r2SCAN+rVV10 gives the reaction As-Se + H2O → As-OH + H-Se of one molecule with one As-Se bond in amorphous As2Se3 (at one 2.5 Å bond picked as typical, with the attacked As bonded to 3 Se, and the leaving Se to 2 As at an angle of 88° to the bond, before the molecule comes) (remark: a learned potential made the glass) a Bader charge of the attacked As of 0.56 e and a Bader charge of the leaving Se of -0.36 e.